DFT results

RuI3, Co replacing Ru in a sheet, 1 in every 8 substituted by HSE12 (remark: doubtful: the cell isn't fully relaxed) → calculated largest E_g near the Fermi energy 1.821 eV, calculated E_LUMO − E_HOMO 1.821 eV, total spin magnetic moment of the cell 5 μB, maximum local spin moment 0.879 μB
Ta5Mo4Fe [P4/mmm], neutral Mo-site vacancy (8-fold site), periodic cell with 40 atoms by r²SCAN+rVV10 → density of electronic states g(E) within roughly 0.4 eV on either side of the Fermi level 0.738 states/eV per atom, degree of spin polarisation around E_F 6.14 %, total spin magnetic moment of the cell 3.521 μB, maximum local spin moment 1.793 μB
SrMg2WN4 [Pmn21], neutral N-site vacancy (3-fold site), supercell size: 32 atoms, reference: pure elements by MS0 (remark: doubtful: it includes the strain energy of another functional's geometry) → E_form 3.7 eV
NiCu3Al2 [P3m1] by DFT (r2SCAN) → lattice parameter along the a axis 2.662 Å, c lattice constant 24.38 Å